First-principles data

Q: What does HSE06-D3(BJ)//r2SCAN+rVV10 give for the reaction O-H* + Si(nPr)Cl3 → O-Si(nPr)Cl2* + HCl (first ligand exchange) on amorphous SiO2 surface bearing 4.1 OH groups per nm² (1.45 nm² cell) (remark: not checked against measurements; one patch of a glass that a learned potential made)?
A: The reactant adsorption energy (negative if bound) is -0.95 eV, the energy change on going from the separated reactants to the separated products is -0.43 eV, the overall reaction energy at the best site found, separated reactants to separated products is -0.81 eV, the energy change from separated reactants to products still adsorbed on the surface is -0.75 eV and the E_des of the gaseous product is 0.32 eV.

Task: estimate the HSE06-D3(BJ)//r2SCAN+rVV10 with a ωB97M-V cluster correction result for the etch step (*Si)2(*SiH)Si(OCH3) + H2O(g) → (*Si)2Si(OCH3)(OH) + *SiH2 (H2O breaking the Si-Si dimer bond) on Si(100)-(2×1):H with one H per dimer atom (1.18 nm² cell) (remark: not checked against measurements).
Answer: E_ads of the reactant (negative if bound) -0.32 eV and E(product) − E(separated reactants) -1.12 eV

Task: estimate the RPBE//r2SCAN+rVV10 result for the reaction SiMe3(NMe2) → SiMe3* + NMe2* (dissociative adsorption) on bare AlN(10-10) (0.93 nm² cell) (remark: not checked against measurements).
Answer: reactant adsorption energy (negative if bound) -0.33 eV and energy of the product relative to the separated reactants -0.66 eV

Task: estimate the RPBE//r2SCAN+rVV10 result for the reaction SiMe2(NMe2)2 → SiMe2(NMe2)* + NMe2* (dissociative adsorption) on bare α-Al2O3(0001) (1.37 nm² cell) (remark: not checked against measurements).
Answer: reactant adsorption energy (negative if bound) -0.46 eV, energy of the product relative to the separated reactants -0.68 eV and E(product, best site found) − E(separated reactants) -0.96 eV

Q: What does HSE06-D3(BJ)//r2SCAN+rVV10 give for the reaction N-InMe2* + NH3 → N-InMe(NH2)* + CH4 (co-reactant's ligand exchange; following N-H* + InMe3 → N-InMe2* + CH4; the grafted In is bonded to one N and two NH2 of the surface) on β-Si3N4(0001) bearing 6.0 NH2 groups and 6.0 NH groups per nm² (1.50 nm² cell) (remark: not checked against measurements)?
A: The reactant adsorption energy (negative if bound) is -0.40 eV, the energy change on going from the separated reactants to the separated products is -0.49 eV, the overall reaction energy at the best site found, separated reactants to separated products is -0.63 eV, the energy change from separated reactants to products still adsorbed on the surface is -0.69 eV and the E_des of the gaseous product is 0.20 eV.

Task: estimate the ωB97M-V//r2SCAN+rVV10 result for the ligand transfer F* + SiCl2(CH3)2 → Cl* + SiFCl(CH3)2, which hands Cl to a top Mg atom (originally bonded to 5 F) on MgF2(110) (1.58 nm² cell) (remark: not checked against measurements).
Answer: reactant adsorption energy before reaction (negative means binding) -1.03 eV and reaction energy with products still adsorbed, relative to the separated reactants -0.97 eV

Q: What does r2SCAN+rVV10 give for the reaction PH3(g) → PH2* + H* (dissociative adsorption; PH2 goes to the Si atom and H to the C atom) at two bonded surface atoms (bare Si and bare C) on otherwise H-covered (11-20) surface of 4H-SiC (1.07 nm² cell) (remark: not checked against measurements)?
A: The reactant adsorption energy (negative if bound) is -0.92 eV and the energy of the product relative to the separated reactants is -3.05 eV.

Q: What does HSE06-D3(BJ)//r2SCAN+rVV10 give for the etch step (*Ge)(*GeH)(*Si)SiH + HCl(g) → (*Ge)(*GeH)SiHCl + *SiH (HCl breaking the Si-Si back bond) on (2×1) Si0.5Ge0.5(100) with one hydrogen atom chemisorbed on each atom of the surface dimers (at the Si that starts bonded to H at 1.49, Si at 2.36, Ge at 2.40 and Ge at 2.45 Å, whose 2.36 Å bond breaks, 1.22 nm² cell) (remark: not checked against measurements; one random arrangement of the alloy)?
A: The E_ads of the reactant (negative if bound) is -0.23 eV and the E(product) − E(separated reactants) is -0.30 eV.

Q: What does r2SCAN+rVV10 give for the ligand transfer F* + SiCl4 → Cl* + SiFCl3, which hands Cl to the added Al atom (originally bonded to 5 F; already with 1 Cl in place of as many F) on α-AlF3(01-12) with one added AlF3 unit (1.92 nm² cell) (remark: not checked against measurements)?
A: The reactant adsorption energy before reaction (negative means binding) is -0.63 eV, the energy change of reaction, separated reactants to products after desorption is 0.02 eV, the reaction energy with products still adsorbed, relative to the separated reactants is -1.02 eV and the desorption energy (E_des) of the gas-phase product is 1.04 eV.